Calculated properties

Crystal  Symmetry  Theory  Result
PbMgBr4  P2/m  r2SCAN+rVV10  Pb 6s electron count per atom (filled states) 2.0; centre of gravity of the occupied Pb 6s states with respect to the top of the valence band -6.59 eV; Pb 6p electron count per atom (filled states) 1.4; Br 4p electron count per atom (filled states) 5.5; centre of gravity of the occupied Br 4p states with respect to the top of the valence band -2.07 eV
tetragonal ZnIrNiHf  I4̄m2, no. 119  r²SCAN  optical reflectivity R at 450 nm 45 %; optical reflectivity R at 550 nm 51 %; optical reflectivity R at 633 nm 56 %; optical reflectivity R at 650 nm 57 %